Calculated properties

Crystal; System; Functional; Remark; Lowest-formation-energy charge state across the whole amorphous InGa3Zn2O8 band gap [e]
Sn_Ga-H complex near the a-HfO2/a-InGa3Zn2O8 interface; depth in a-InGa3Zn2O8 = 1.4 Å, relative to interface 1; hybrid DFT (HSE06); "one site in one model; shallow levels aren't counted; the passivant doesn't stay bonded at the defect; includes a wider rearrangement of the stack"; 2
interstitial-type H defect near the boundary of non-crystalline Al2O3 on non-crystalline InGa3Zn2O8; 2.4 Å from interface 2 in a-Al2O3, bonded to 1 O for q = +1 and to 2 Al for q = -1; DFT (r2SCAN); "one site in one model; shallow levels aren't counted"; 1